Simulation summary

PET-MAD-S 1.6 (machine-learned potential) predicts that monoclinic ordered MgS$_{0.75}$Te$_{0.25}$ [Cm, #8] has a cell volume per atom of 25.2 Å^3/atom.

MACE-MPA-0 (machine-learned potential) gives orthorhombic NbLaPb$_{2}$O$_{6}$ [Pmm2, #25] (remark: doubtful: it includes the strain energy of another functional's geometry) an E$_{form}$ of -2.31 eV/atom.

WC gives Al3Co [Imm2] a computed bandgap of 0.00 eV.

PET-OMat-S (machine-learned potential) gives CoPtGeSi [Pm] a modulus of rigidity (Hill average) of 70.35 GPa and a Young's modulus (Voigt–Reuss–Hill average) of 184.6 GPa.

DFT-r2SCAN predicts that monoclinic Mo$_{3}$TaCN [Cm, #8] (+0.75% biaxial strain parallel to (001)) has a cell parameter a of 10.13 Å, a lattice constant b of 2.967 Å, a unit cell dimension c of 5.138 Å, a calculated density of 10.80 g/cm3, a mean nearest-neighbor separation of 2.116 Å and a smallest first-neighbour distance of carbon of 2.114 Å.

vdW-DF-cx gives tetragonal CuBeO$_{2}$ [I$\bar{4}$2d, #122] a maximum local spin moment of 0.580 μB.

DFT-PBE gives HfZrV2O8 [P422] a magnetic moment of 0.17 μB/atom.

MACE-MPA-0 (machine-learned potential) predicts that tetragonal MnCr$_{2}$B$_{2}$ [P4/mbm, #127] (remark: not the ground state) has a cell volume per atom of 8.8 Å^3/atom.

LAK predicts that rhombohedral Ti$_{2}$NiCoO$_{6}$ [R3, #146] has a density of electronic states g(E) within roughly 0.2 eV on either side of the Fermi level of 0.688 states/eV per atom, a spin polarization around the Fermi energy of -100 % and a maximum local spin moment of 2.665 μB.

DFT-PBEsol predicts that orthorhombic TiMnSrSe$_{4}$ [Imma, #74] ((001) biaxial strain, ε$_{∥}$ = +3%, ε$_{⊥}$ = 0) has a density of electronic states g(E) within roughly 0.4 eV on either side of the Fermi level of 0.275 states/eV per atom, a spin polarization around the Fermi energy of 55.08 %, a maximum local spin moment of 4.151 μB, a strain energy of 14.39 meV atom⁻¹ and an average of the two in-plane principal stresses (tension taken as positive) of 2.925 GPa.

DFT-r2SCAN gives tetragonal InAgI$_{2}$ [I4/mcm, #140] (+2% biaxial strain parallel to (110)) a lattice strain perpendicular to the (110) planes of -1.631 %.

DFT-PBEsol gives tetragonal PbHfBa$_{2}$O$_{6}$ [I4/m, #87] a C$_{33}$ of 266.8 GPa, a C$_{44}$ of 20.77 GPa, an isotropic Poisson ratio (VRH) of 0.352, a polycrystalline longitudinal sound velocity of 4.930 km s⁻¹, a transverse elastic wave velocity in the polycrystal of 2.353 km s⁻¹ and a Debye temperature derived from elastic moduli of 320.7 K.